First-principles data

| Crystal | Space group | System | Method | Remark | Result | observed |
|---|---|---|---|---|---|---|
| Hf2CuGe | P4/mmm, tetragonal | - | PBEsol | - | formation energy -0.3 eV per atom | - |
| Au2InAlS2Se2 | P1 | - | TM | - | formation energy -0.4 eV per atom | - |
| BaMgAsCl | P4/nmm, tetragonal | - | PET-MAD-S 1.6 (machine-learned potential) | - | volume 28 Å³ per atom | - |
| ordered Sc0.5Al0.5N | P3m1, trigonal | ε_biax = -2.4% in the (0001) plane | MS0 | - | volume 12 Å³ per atom | - |
| AlSiS3 | P-31m, trigonal | - | SevenNet-0 (machine-learned potential) | - | formation energy -0.8 eV per atom | - |
| GeSe2 | Fdd2, orthorhombic | - | HSE06 | - | calculated smallest direct gap 2.630 eV | GeSe2 (P21/c): band gap = 2.5 eV (crystalline) |
| Zn3CdHg2Se4Te2 | Cm, monoclinic | - | MACE-MPA-0 (machine-learned potential) | - | volume 29 Å³ per atom | - |
| Ta3S2 | I4/mmm, tetragonal | constrained to the V3S2 lattice | BEEF-vdW | - | density of states within about 0.2 eV of the Fermi level 0.575 states/eV per atom | - |
| TiWAl | I4mm, tetragonal | - | HSE06 | - | bulk modulus 173 GPa | - |
| NiCu4 | I4/m, tetragonal | ε_biax = -1.2% in the (001) plane | EAM (force field) | - | lowest optical phonon at the zone centre (negative if imaginary) 159.2 cm⁻¹ | - |
| LiNbPtZn | F-43m, cubic | - | LC-ωPBE | - | calculated smallest direct gap 5.605 eV | - |
| BNbO4 | I41/amd | - | r²SCAN | without LO-TO splitting | highest zone-center phonon frequency 986 cm⁻¹ | - |
| BaScF5 | P4/mmm | - | r²SCAN | without LO-TO splitting | highest zone-center phonon frequency 478 cm⁻¹ | - |
| VNi2Si2 | P4/mbm, tetragonal | - | PBEsol | - | density of states within about 0.2 eV of the Fermi level 0.772 states/eV per atom; shear modulus (Hill average) 92.84 GPa; Young's modulus (Hill average) 242.7 GPa; elastic constant C11 360.4 GPa; elastic constant C12 151.8 GPa; elastic constant C13 129.8 GPa | - |
| Cu2SiO4 | I-42d | - | r²SCAN | - | lowest optical phonon at the zone centre (negative if imaginary) 32.68 cm⁻¹ | - |
| CuCd2GaS4 | I-4, tetragonal | - | HISS | - | volume 22 Å³ per atom | - |